Simulation summary

* clean AlN(10-10) surface, etch step SF6(g) → 3 F (each on 1 Al) + SF3 (on 1 N) (SF6 breaking its S-F bond), periodic slab with a lateral area of 0.93 nm²: r2SCAN+rVV10 μ⊥(products adsorbed) − μ⊥(initial surface) per cell, positive toward the vacuum -0.73 e Å